When a Si dangling bond (backed by three Si) near the interface of HfSiO4 on Si(001) (0.6 Å into the Si from interface 1, the upper (001) face of Si against HfSiO4, total charge 0, reaction: Si-H + HF → Si-F + H2) is calculated with RPBE (remark: one path at one site in one model; not checked against measurements), the relative energy of the initial configuration (zero: neutral passivated defect alone + gaseous HF) is 0.19 eV, the relative energy of the transition structure (zero: neutral passivated defect alone + gaseous HF) is 1.30 eV, the FS energy vs. lone neutral passivated center and HF(g) is -0.09 eV and the reaction energy at infinite separation of reactants and products is -0.57 eV.
When a Si dangling bond bonded to two O atoms and one Si atom near the interface between SiO₂ and Si(111) (1.4 Å into the amorphous SiO2 from interface 1, total charge 0, reaction: Si-H + HF → Si-F + H2) is calculated with r2SCAN+rVV10 (remark: one path at one site in one model; not checked against measurements), the relative energy of the initial configuration (zero: neutral passivated defect alone + gaseous HF) is -0.27 eV, the relative energy of the transition structure (zero: neutral passivated defect alone + gaseous HF) is 0.70 eV and the reaction energy at infinite separation of reactants and products is -1.56 eV.
We ran r2SCAN meta-GGA on a Ge dangling bond bonded to two Si atoms and one Ge atom near the interface between SiO₂ and fully relaxed Si₀.₂₅Ge₀.₇₅(001) (0.9 Å into the Si0.25Ge0.75 from interface 1, total charge 0, reaction: Ge-H + HF → Ge-F + H2) (remark: one path at one site in one model; an end point may not be fully relaxed; not checked against measurements) and found that its relative energy of the initial configuration (zero: neutral passivated defect alone + gaseous HF) is -0.26 eV, its relative energy of the transition structure (zero: neutral passivated defect alone + gaseous HF) is 1.49 eV, its FS energy vs. lone neutral passivated center and HF(g) is 0.57 eV and its reaction energy at infinite separation of reactants and products is -0.40 eV.